DFT results

formula & space group & functional & remark & energy of mixing from Cu3AsS4 and Ag3AsS4 in the I-42m structure [meV/atom] \\
\hline
Cu$_{2}$AgAsS$_{4}$ & C2, monoclinic & WC & doubtful: it includes the strain energy of another functional's geometry & 16.08 \\